Calculated properties

At the r2SCAN level, NiO6RhSr2 in P1, #1 shows an E_form of -1.84 eV per atom.